First-principles data

the Ba2RhN2 (110) surface (space group I4/mmm) (Ba2RhN2 termination above Ba2RhN2) was studied in r²SCAN, where its surface formation energy equals 0.39 J/m2.